Simulation summary

third transition state in the aqueous cleavage of the In-O bond of In(OH)2(H2O)-OSi(OH)3 (a cluster model of a silicate of In) by H3PO4, 3 further explicit waters, etchant at 1 mol/L, a path on which the metal first binds the new group; at this point: In-O breaks by B3LYP-D4/C-PCM => In–O distance to the leaving group 2.552 Å, magnitude of the unstable-mode frequency 32 cm-1
the second intermediate in the aqueous cleavage of the In-O bond of In(OH)2(H2O)-OZn(OH)(H2O)2 (a cluster model of an oxide of In, Ga, Zn or Sn, such as IGZO or ITO) by F⁻, 3 further explicit waters, etchant at 1 mol/L, a path on which the metal first binds the new group; at this point: with the bond whole and a new group other than water on the metal by B3LYP-D4/C-PCM => In–O distance to the leaving group 2.478 Å, In–F distance to the incoming group 2.105 Å, ∠(new bond, bond to LG) 174 deg